DFT results

compound; space group; case; functional; result
Sc4PdNi2Cu; R-3m; +1% (10-10) biaxial strain, out-of-plane dimension fixed; MACE-MPA-0 (machine-learned potential); "strain energy Es 2.289 meV/atom; mean biaxial stress (tension positive) 2.117 GPa"
B1 tantalum carbide; -; (110) biaxial strain, ε = -0.8%; PET-OMat-S (machine-learned potential); "strain energy Es 2.690 meV/atom; mean biaxial stress (tension positive) -4.907 GPa"
LuSb2O4Cl; P4/mmm; (100) biaxial strain, ε = +0.8%; r²SCAN; "strain energy Es 0.778 meV/atom; mean biaxial stress (tension positive) 1.004 GPa"
CdZn4O5; R3m; (0001) biaxial strain, ε = +2%; r²SCAN+rVV10; "strain energy Es 6.280 meV/atom; mean biaxial stress (tension positive) 3.978 GPa"
Rh2Co3Ni; C2/m; +1% uniaxial deformation along [001]; SevenNet-l3i5 (machine-learned potential); "strain energy Es 0.493 meV/atom; uniaxial stress (tension positive) 1.329 GPa"
Mg2Cd3SSe4; R3m; +1.5% (0001) biaxial strain, out-of-plane dimension fixed; r²SCAN; "strain energy Es 4.438 meV/atom; mean biaxial stress (tension positive) 1.696 GPa"
Mg2CdHgTe4; P3m1; (0001) biaxial strain, ε = -1%; PBEsol; "strain energy Es 1.436 meV/atom; mean biaxial stress (tension positive) -0.684 GPa"
Sc2AlF9; P-3m1; -1.6% biaxial strain in the (0001) plane; PET-MAD-S 1.6 (machine-learned potential); "strain energy Es 2.641 meV/atom; mean biaxial stress (tension positive) -1.824 GPa"